Simulation summary

We ran LAK on Ga3AlN3As (space group Pm, No. 6) ((001) plane strained biaxially by +2.4%) and found that its density of states within about 0.2 eV of the Fermi level is 0.019 states/eV per atom. We ran r²SCAN on Pd2CuZn5 (space group I4/mmm, No. 139) and found that its density of states within about 0.2 eV of the Fermi level is 0.309 states/eV per atom. We ran r2SCAN+SOC on Mg2YAg3 (space group P4/mmm, No. 123) and found that its density of states within about 0.2 eV of the Fermi level is 0.458 states/eV per atom. When Ti2RuSi2 (space group Immm) is calculated with TM, the density of states within about 0.2 eV of the Fermi level is 0.650 states/eV per atom. We ran HLE17 on SbGa4PAs4 (space group R3m) (at 2 GPa) and found that its density of states within about 0.2 eV of the Fermi level is 0.335 states/eV per atom. We ran WC on Rb2NaZnF6 (space group Fm-3m, No. 225) (remark: doubtful: the average over energy may be far from the value at the Fermi level itself, and can even change the other way) and found that its density of states within about 0.2 eV of the Fermi level is 0.860 states/eV per atom. We ran rev-vdW-DF2 on PtAuCuZn (space group Pmmm, No. 47) and found that its density of states within about 0.2 eV of the Fermi level is 0.197 states/eV per atom and its mean Fermi velocity is 7.489 10⁵ m/s. When Mo2Ru4CuAl (space group R-3m, No. 166) is calculated with PBEsol, the density of states within about 0.2 eV of the Fermi level is 0.288 states/eV per atom, the shear modulus (Hill average) is 94.68 GPa, the Young's modulus (Hill average) is 254.8 GPa, the elastic constant C11 is 422.6 GPa, the elastic constant C12 is 221.2 GPa and the elastic constant C13 is 186.6 GPa. When ScMoCr4 (space group F-43m, No. 216) is calculated with HISS, the density of states within about 0.2 eV of the Fermi level is 0.384 states/eV per atom. We ran vdW-DF3-opt1 on ZrSiNbN3 (space group P3m1, No. 156) and found that its density of states within about 0.2 eV of the Fermi level is 0.288 states/eV per atom. We ran BEEF-vdW on Al2PSb (space group C2/m) (on the lattice of Ga2PSb) and found that its density of states within about 0.2 eV of the Fermi level is 0.408 states/eV per atom and its mean Fermi velocity is 8.316 10⁵ m/s. We ran HSE06 on Mo2NbRu2Cu (space group P4mm, No. 99) and found that its density of states within about 0.2 eV of the Fermi level is 0.773 states/eV per atom. We ran HSE06 on Zr4BN3 (space group Pm-3m, No. 221) and found that its density of states within about 0.2 eV of the Fermi level is 0.271 states/eV per atom. When Ta2WSi6 (space group C222, No. 21) is calculated with PBEsol, the density of states within about 0.2 eV of the Fermi level is 0.295 states/eV per atom, the shear modulus (Hill average) is 156.2 GPa, the Young's modulus (Hill average) is 374.7 GPa, the Poisson's ratio (Hill average) is 0.200, the longitudinal speed of sound in a polycrystal is 6.640 km/s and the transverse speed of sound in a polycrystal is 4.068 km/s. We ran HSE06 on ZnLaRu2Ge2 (space group P4mm, No. 99) and found that its density of states within about 0.2 eV of the Fermi level is 0.294 states/eV per atom. When ScZrRuFe (space group F-43m, No. 216) (ε_biax = -2.25% in the (001) plane, all other strains zero) is calculated with LAK, the density of states within about 0.2 eV of the Fermi level is 0.419 states/eV per atom and the mean Fermi velocity is 6.374 10⁵ m/s. When Mo2B3 (space group Imm2, No. 44) is calculated with AM05, the density of states within about 0.2 eV of the Fermi level is 0.323 states/eV per atom. We ran LDA on TaNiCuAl (space group F-43m, No. 216) and found that its density of states within about 0.2 eV of the Fermi level is 0.473 states/eV per atom, its mean Fermi velocity is 4.487 10⁵ m/s, its shear modulus (Hill average) is 60.14 GPa, its Young's modulus (Hill average) is 164.4 GPa, its elastic constant C11 is 246.1 GPa and its elastic constant C12 is 185.3 GPa. When PtIn2 (space group Fm-3m) (+4.5% shear strain between [110] and [001]) is calculated with LDA (VWN), the density of states within about 0.2 eV of the Fermi level is 0.389 states/eV per atom and the mean Fermi velocity is 10.97 10⁵ m/s. When Y2PdAg (space group P4/mmm, No. 123) ((110) plane strained biaxially by -1%) is calculated with r2SCAN+SOC (remark: doubtful), the density of states within about 0.2 eV of the Fermi level is 0.719 states/eV per atom and the mean Fermi velocity is 5.184 10⁵ m/s. We ran PBEsol on Nb2Mo4RuPt (space group Pmmm, No. 47) and found that its density of states within about 0.2 eV of the Fermi level is 1.069 states/eV per atom, its shear modulus (Hill average) is 97.77 GPa, its Young's modulus (Hill average) is 261.3 GPa, its Poisson's ratio (Hill average) is 0.336, its longitudinal speed of sound in a polycrystal is 5.870 km/s and its transverse speed of sound in a polycrystal is 2.916 km/s. We ran WC on L12 TiPd3 ((001) plane strained biaxially by +2%) and found that its density of states within about 0.2 eV of the Fermi level is 0.604 states/eV per atom, its mean Fermi velocity is 2.012 10⁵ m/s, its energy relative to the unstrained cell is 9.721 meV/atom and its mean in-plane stress, positive in tension is 4.931 GPa. We ran mBEEF on CuAl2-type Ta2Ni (space group I4/mcm, No. 140) and found that its density of states within about 0.2 eV of the Fermi level is 0.965 states/eV per atom. We ran HSE06 on NbIr (space group P4/mmm, No. 123) (ε_biax = +1.6% in the (110) plane, all other strains zero) and found that its density of states within about 0.2 eV of the Fermi level is 0.696 states/eV per atom, its mean Fermi velocity is 7.114 10⁵ m/s, its energy relative to the unstrained cell is 15.94 meV/atom and its mean in-plane stress, positive in tension is 9.709 GPa. When Co4Ni (space group Immm, No. 71) (ε_biax = +2.4% in the (100) plane, all other strains zero) is calculated with PBEsol, the density of states within about 0.2 eV of the Fermi level is 1.147 states/eV per atom, the spin polarisation near the Fermi level is -73.41 %, the largest spin moment on one atom is 1.736 μB, the energy relative to the unstrained cell is 19.80 meV/atom and the mean in-plane stress, positive in tension is 11.86 GPa. When PdSbAs (space group Pmn21, No. 31) is calculated with r²SCAN, the density of states within about 0.2 eV of the Fermi level is 0.380 states/eV per atom. When SrRuCuSi2 (space group I-4m2, No. 119) is calculated with MS2, the density of states within about 0.2 eV of the Fermi level is 0.576 states/eV per atom. We ran r²SCAN on Lu2CrAuC (space group P4/mmm, No. 123) (under an applied pressure of 4 GPa) and found that its density of states within about 0.2 eV of the Fermi level is 0.334 states/eV per atom and its spin polarisation near the Fermi level is 25.83 %. When CaNb2Ir2 (space group I4/mmm) is calculated with rSCAN, the density of states within about 0.2 eV of the Fermi level is 0.502 states/eV per atom. When NbPd2Cu (space group P4/mmm, No. 123) is calculated with HSE06, the density of states within about 0.2 eV of the Fermi level is 0.628 states/eV per atom, the spin polarisation near the Fermi level is 88.39 % and the largest spin moment on one atom is 1.280 μB. We ran PBEsol on ScCuGa2 (space group R-3m) and found that its density of states within about 0.2 eV of the Fermi level is 0.404 states/eV per atom, its mean Fermi velocity is 6.112 10⁵ m/s, its shear modulus (Hill average) is 49.21 GPa, its Young's modulus (Hill average) is 125.4 GPa, its elastic constant C11 is 196.1 GPa and its elastic constant C12 is 66.74 GPa. We ran vdW-DF-cx on CrCu3 (space group Fm-3m, No. 225) (remark: not the ground state) and found that its density of states within about 0.2 eV of the Fermi level is 0.578 states/eV per atom, its mean Fermi velocity is 4.316 10⁵ m/s, its spin polarisation near the Fermi level is 4.67 % and its largest spin moment on one atom is 3.049 μB.